* the gas-phase ligand exchange ScCl3 + SiF4 → ScCl2F + SiClF3: ωB97X-D3(BJ) d(Sc–F) of the new bond in the first product 1.82 Å, Sc–F Mayer bond order in the first product (new bond) 0.96, Hirshfeld charge of Sc in the first product 0.80 e, Si-Cl bond length in the second product (bond formed by the reaction) 2.00 Å, Mayer bond order (MBO) of the newly formed Si–Cl bond in the second product 1.28, Hirshfeld atomic charge of Si in the second reaction product 0.59 e